Computed values

crystal & case & functional & remark & effective correlation energy U [eV] \\
\hline
self-trapped holes (a peroxide at charge +2) in amorphous InGaZnO4 & on atoms within a few Å of an O site at the top of the valence band, originally bonded to Zn at 1.89 Å, Zn at 1.98 Å, Zn at 2.00 Å, Zn at 2.00 Å & DD-PBE0 & a learned potential made the glass; not checked against measurements, and a related check on crystals missed; a single hole may be bound too weakly; one site in one model & -0.97 \\